r2SCAN+rVV10 predicts that the reaction Zr(dmae)* + F* + Hdmae(g) → Zr(dmae)2* + HF(g) (dmae = 2-dimethylaminoethoxide) at a top Zr atom (originally bonded to 6 F; already out on the surface, 6.4 Å from its lattice site) on fluorinated ($\bar{1}$11) facet of m-ZrO$_{2}$ carrying 18.0 F per square nanometre (after surface restructuring, in a cell of 1.33 nm²) (remark: not checked against measurements; includes a rearrangement of the surface; the surface has many rebuilt forms, and lower ones may exist; the surface is metastable, as it has a lower form) has an energy of reaction for ligand uptake of -0.83 eV.

RPBE predicts that an O(Hf)2 dangling-bond defect near the a-HfO$_{2}$/ML-MoS$_{2}$ interface (1.2 Å into the amorphous HfO2 from interface 1, total charge 0, reaction: O-H + H′2 → O-H′ + HH′) (remark: one path at one site in one model; not checked against measurements) has an E$_{TS}$ − E$_{IS}$ of 1.12 eV, a reverse barrier of 1.12 eV and a reaction energy, ΔE of 0.00 eV.

r2SCAN gives a Zn atom (bonded to 5 O; 3.44 Å from the defect) at an O vacancy with one H 3.8 Å away (charge -1; as H on metal; the missing O was bonded to 3 In and 1 Zn; the metals nearest to the vacant site are Zn at 1.8 Å, In at 1.8 Å, In at 2.2 Å, Zn at 2.9 Å and In at 3.2 Å) in a-InZnO (In:Zn = 2:1) (remark: such values missed their lab check; a learned potential made the glass; it may ionize in a larger cell; metals trap two of the electrons, and in HSE06 such forms are almost never as stable as charge +1) a ⁶⁷Zn C_Q of 14.3 MHz and a quadrupolar asymmetry of 0.88.

PBEsol on rescaled r2SCAN geometries gives interstitial C paired with W substituting for Mo in molybdenum [Im$\bar{3}$m] (108-site supercell, pair separation 4.84 Å, 1 common host neighbor, C coordinated by 6 Mo) (remark: not checked against measurements) a binding energy (positive for attraction) of 0.010 eV.